Within DFT (PBEsol), copper monoselenide (space group F-43m) is found to have a bulk modulus of 81 GPa.

antifluorite magnesium germanide (keeping the Mg$_2$Si lattice) was studied in DFT (PBEsol), where its bulk modulus equals 56 GPa. As measured, unstrained Mg2Ge (Fm-3m) has a bulk modulus of 54.6 GPa (Voigt average from measured stiffnesses).